First-principles data

Calculations on a (11$\bar{2}$0) thin film of KZrTe$_2$ (≈8-Å-thick layer, indices in the ordered crystal's lattice basis) with HSE06 hybrid DFT yield a density of states within about 0.2 eV of the Fermi level of 0.384 states/eV per atom. Calculations on LaRhGe$_2$(001) surface (Cmcm, orthorhombic) (slab thickness = 4.3 Å) with vdW-DF2 yield a density of states within about 0.2 eV of the Fermi level of 0.887 states/eV per atom. With r2SCAN meta-GGA, we obtain for Ca$_2$Zn$_3$Al(10$\bar{1}$0) surface (P6$_3$/mmc, hexagonal) (slab thickness = 9.6 Å) a density of states within about 0.2 eV of the Fermi level of 0.367 states/eV per atom. Calculations on the (11-20) surface of MnHgSe2 (R-3m) (8.4 Å film) with DFT (PBEsol) yield a density of states within about 0.2 eV of the Fermi level of 0.370 states/eV per atom, a spin polarisation near the Fermi level of -5.22 % and a largest spin moment on one atom of 2.722 μB. With DFT (PBEsol), we obtain for the (010) surface of La2PdIn2 (C2/m) (6.0 Å film) a density of states within about 0.2 eV of the Fermi level of 0.849 states/eV per atom. Calculations on the (10-11) surface of MgCu6Zn6 (P6/mmm) (11.4 Å film) with r2SCAN meta-GGA (remark: doubtful) yield a density of states within about 0.2 eV of the Fermi level of 0.314 states/eV per atom. Calculations on the (10-10) surface of ScCo2 (P63/mmc) (4.1 Å film) with HSE03 (remark: doubtful) yield a density of states within about 0.2 eV of the Fermi level of 0.277 states/eV per atom. Calculations on the (11-20) surface of Cu4Al3 (R3m) (5.4 Å film) with OFR2 yield a density of states within about 0.2 eV of the Fermi level of 0.422 states/eV per atom.